* polar orthorhombic HfO2 (Pca2_1), (Ti_Hf + V_O) complex, charge -2, spin 1, on the O site with 4 Hf at a mean 2.18 Å, about C1 symmetry, nucleus: Hf with 7 O at 2.05 to 2.23 Å, 3.5 Å from the atom with the most spin: r2SCAN on HSE06 geometries (remark: hardly checked against measurements for such a metal; the electron may be partly the host's own; the isotropic part lacks core polarization) ¹⁷⁷Hf isotropic hyperfine parameter a_iso 5.40 MHz, ¹⁷⁷Hf dipolar HFC A_dip (A∥ = A_iso + 2A_dip) -0.17 MHz